Simulation summary

Calculations on Li on Zn's site next to S on O's site in wurtzite ZnO (P63mc) (charge -1, atom: Li with 3 O at 1.93 to 1.94 Å and 1 S at 2.27 Å, part of the defect) with HSE06 ΔSCF on r2SCAN geometries (remark: such values missed their lab check, which had only other elements) yield a core-level Li 1s binding-energy shift (relative to Li on Zn's site at charge -1) of -0.11 eV.

With HSE06 ΔSCF on r2SCAN geometries, we obtain for a Li–vacancy defect pair (LiZn–VO) in InGaZnO4 (P2/m) (Ga and Zn ordered in rows, charge +1, on the O site with 1 Zn at 1.98 Å and 3 In at 2.15 to 2.17 Å, atom: Li with 4 O at 1.91 to 1.97 Å, part of the defect) (remark: such values missed their lab check, which had only other elements) a core-level Li 1s binding-energy shift (relative to Li on Zn's site at charge -1) of 0.60 eV.